monoclinic (P21/c) Hf0.5Zr0.5O2 with Al on 9.38% of the cation sites and V on 9.38% of the cation sites, stress-free, one quasi-random Hf13Zr13Al3V3O64 cell | HSE06 on r²SCAN+rVV10 geometries (remark: not checked against measurements) | theoretical energy gap (counting any defect levels): 3.5 eV